Computed values

derived from a search for surface states (r2SCAN+rVV10) predicts that orthorhombic AlBe7AsTe7 (Pmm2) has a surface-to-bulk band gap ratio (semilocal DFT) of 90 %.
r2SCAN predicts that orthorhombic AcAsS (Pnma) has a D_calc of 6.93 g/cm^3, a ΔE vs. competing phases of -86 meV atom⁻¹ and an E_coh per atom of 5.02 eV/atom.
r2SCAN+U predicts that NiCoSiO4 (Imma) has a highest magnetic moment on any atom of 2.61 μ_B, a Js of 0.00 T and an energy gain of the FM state over the most stable alternative spin configuration of -1 meV per magnetic atom.
r2SCAN gives ZnAl2SiN4 (I-42m) a magnetic moment per atom of 0.00 Bohr magnetons per atom.
r2SCAN+rVV10 predicts that the (411) monoclinic Mg5Ca3F16 surface (P2/c) has an IP of 8.35 eV.
r2SCAN+rVV10 predicts that orthorhombic MoW2Se3S3 (Cmc21) has a G of 40 GPa and an elastic modulus (E) of 97 GPa.
r2SCAN gives Ti7WC8 (P4332) a magnetic moment per atom of 0.00 Bohr magnetons per atom.
r2SCAN+rVV10 gives monoclinic BiLuS3 (C2/m) a volume per atom of 25.2 Å³/atom.
r2SCAN predicts that the (110) cubic Mo4BaNa3O12 surface (Im-3) has a surface energy of 1.25 J m-2.
r2SCAN+U predicts that rock-salt MnO (Fm-3m) has a calculated direct band gap of 2.70 eV.
PBEsol gives orthorhombic ThGaO (Cmcm) a formation energy from the elements of -2.15 eV/atom.
r2SCAN predicts that EuUS2 (P4/nmm) has a magnetic moment per atom of 0.00 Bohr magnetons per atom.
r2SCAN gives cubic W4Th3N12 (Im-3) a magnetic moment per atom of 0.00 Bohr magnetons per atom.
r2SCAN predicts that the (001) tetragonal Au2Ta surface (P4/nmm) has a WF of 4.91 eV.
r2SCAN predicts that hexagonal Mo6Ga2KN9 (P-6) (remark: the magnetic order is undecided) has a highest magnetic moment on any atom of 0.15 μ_B, a Js of 0.08 T and an unsigned degree of spin polarisation at EF of 41 %.
r2SCAN+D4 predicts that triclinic As4S30 (P1) has a calculated direct band gap of 2.43 eV.